{"formula": "tetragonal In2Al3PAs4", "sg": "I-4m2, #119", "case": "under 2 GPa", "xc": "DFT (PBEsol)", "remark": "doubtful", "mean electronic dielectric constant ε_∞": 10.64, "long-wavelength refractive index n_∞ averaged over polarisation directions": 3.263}
{"formula": "tetragonal Bi2Se3", "sg": "P-42_1c, #114", "xc": "r2SCAN meta-GGA", "remark": "doubtful", "mean electronic dielectric constant ε_∞": 11.60, "long-wavelength refractive index n_∞ averaged over polarisation directions": 3.406, "experimental value": "Bi2Se3 (R-3m): electronic permittivity 29 (in the basal plane, 298 K, free-carrier (Drude) part separated, infrared reflectance oscillator fit)"}